DFT results

[GGA-PBE] CuNi (P4/mmm, no. 123) (remark: doubtful: it includes the strain energy of another functional's geometry): heat of formation = 0.03 eV/atom
[MACE-MPA-0 (machine-learned potential)] VMoN2 (P-3m1): heat of formation = -0.68 eV/atom
[PET-OMAD-S (machine-learned potential)] LaGaSe3 (Imma): heat of formation = -1.03 eV/atom
[MACE-MPA-0 (machine-learned potential)] PbSiGe₂ (P3m1, no. 156): heat of formation = 0.23 eV/atom
[PBE+U] Mn2HfO4 (P4122): heat of formation = -2.86 eV/atom
[PET-OMat-S+D3(BJ) (machine-learned potential)] AlB₅N₅As (Cm, no. 8): heat of formation = -0.92 eV/atom
[PET-OMat-S (machine-learned potential)] CoNiGeSi (P2₁, no. 4): heat of formation = -0.33 eV/atom
[GGA-PBE] ordered GaTe₀.₅S₀.₅ (R-3m, no. 166): heat of formation = -0.24 eV/atom
[SCAN] Rh₃Pb₂Se₂ (R-3m, no. 166) (remark: doubtful: it includes the strain energy of another functional's geometry): heat of formation = -0.35 eV/atom
[r2SCAN meta-GGA] CaSnMoO₆ (P312, no. 149): heat of formation = -2.33 eV/atom
[GGA-PBEsol] SnSrTi2O6 (P4mm): heat of formation = -2.81 eV/atom
[r2SCAN meta-GGA] MoCu₃ (P-6m2, no. 187): heat of formation = 0.23 eV/atom
[LAK] MgZn3O4 (Pmm2): heat of formation = -2.08 eV/atom
[PET-MAD-S 1.6 (machine-learned potential)] ordered CuS₀.₅Se₀.₅ (P3m1, no. 156): heat of formation = -0.24 eV/atom
[GGA-PBEsol] PdPt₂Se₃ (Cmc2₁, no. 36) (remark: doubtful: it includes the strain energy of another functional's geometry): heat of formation = -0.15 eV/atom
[MS2] Na₂SrGeS₄ (I-42m, no. 121) (remark: doubtful: it includes the strain energy of another functional's geometry): heat of formation = -1.29 eV/atom
[GGA-PBEsol] Cu₂ZnSnS₃Se (C2, no. 5): heat of formation = -0.45 eV/atom
[GGA-PBEsol] LiAg₂F₆ (P321, no. 150): heat of formation = -1.47 eV/atom
[GGA-PBE] MnSnS3 (R3): heat of formation = -0.44 eV/atom
[WC] BAl₃N₄ (Pm, no. 6) (remark: doubtful: it includes the strain energy of another functional's geometry): heat of formation = -1.22 eV/atom
[GGA-PBEsol] Bi2ScFeO6 (R3): heat of formation = -1.85 eV/atom
[GGA-PBEsol] RhCuAl₂ (P4/mmm, no. 123): heat of formation = -0.64 eV/atom
[r2SCAN+D3(BJ)] HgPbF₆ (P4/mmm, no. 123): heat of formation = -1.78 eV/atom
[GGA-PBE] ordered ZrSe₁.₅Te₀.₅ (P-3m1, no. 164) (remark: doubtful: it includes the strain energy of another functional's geometry): heat of formation = -1.25 eV/atom
[vdW-DF-cx] Ag₅CuSn₂ (Pmm2, no. 25): heat of formation = 0.01 eV/atom
[DFT-LDA] MgCu₃S₂Se₂ (P3m1, no. 156): heat of formation = -0.40 eV/atom
[PBE+U] Ba₃Sr₂Cr₅O₁₅ (Cmmm, no. 65): heat of formation = -2.53 eV/atom
[revPBE] MgBi₂TiO₆ (R-3, no. 148): heat of formation = -1.93 eV/atom
[DFT-LDA] BiScSe2Te (R3m): heat of formation = -0.89 eV/atom
[r2SCAN meta-GGA] Sn₂SbAuS₅ (P3m1, no. 156) (remark: doubtful: it includes the strain energy of another functional's geometry): heat of formation = -0.20 eV/atom
[SevenNet-0 (machine-learned potential)] sodium niobium oxide (Pm-3m, no. 221): heat of formation = -2.42 eV/atom; vs experimental value: NaNbO3 (rhombic, Pbcm): formation enthalpy = -1325 kJ/mol (298 K)
[DFT-LDA] SbBP₂ (P3m1, no. 156) (remark: doubtful: it includes the strain energy of another functional's geometry): heat of formation = 0.27 eV/atom